In₂ScSe₂Si [C2/c], 1 GPa by GGA-PBEsol => N(E) within ~0.4 eV of EF 0.324 states/eV per atom
Hf₂PtS₆ [C2/m], 6 GPa by HSE06+D3(BJ) => atomic volume 18.4 Å3/atom
Au3Cu4In2 [C2/m] by GGA-PBEsol (remark: doubtful) => mean nearest-neighbour (NN) spacing 2.676 Å, length of lattice vector a 8.420 Å
Ti3Re8Al [P3m1] by r2SCAN meta-GGA => density ρ 14.34 g cm⁻³, mean nearest-neighbour (NN) spacing 2.661 Å, length of lattice vector a 5.151 Å, cell length c 8.366 Å, average distance from the Re site to its first coordination shell 2.766 Å
rutile O₂V, AFM ↑↓↑↓ by r2SCAN meta-GGA => net magnetic moment μ 0.00 μB per atom
As₂In₅Sb₃ [R3̄m] by PET-OMAD-S (machine-learned potential) => formation energy per atom -0.02 eV per atom
Au4Ag2Sn3 [C2/m] by r2SCAN meta-GGA => N(E) within ~0.2 eV of EF 0.293 states/eV per atom
MnPtRhTa [Pmmm], magnetic ordering: 120° spiral by GGA-PBEsol => net magnetic moment μ 0.00 μB per atom
Ge₃Se₂SnTe₂ [Pm], shear strain of +2.25% between the [010] and [001] directions by rev-vdW-DF2 => strain energy Es 0.697 meV per atom, shear stress component 0.276 GPa
Al₂Ni₅Pt [I4/mmm] by r2SCAN meta-GGA => length of lattice vector a 5.068 Å, cell length c 7.298 Å, density ρ 9.613 g cm⁻³, mean nearest-neighbour (NN) spacing 2.534 Å
Cs₃F₆Tl [I4/mmm] by r2SCAN meta-GGA => formation energy per atom -2.60 eV per atom
BiO₆Sr₂Zr [P2₁/c], under uniaxial strain of +1.5% in the [010] direction by optPBE-vdW => N(E) within ~0.4 eV of EF 0.211 states/eV per atom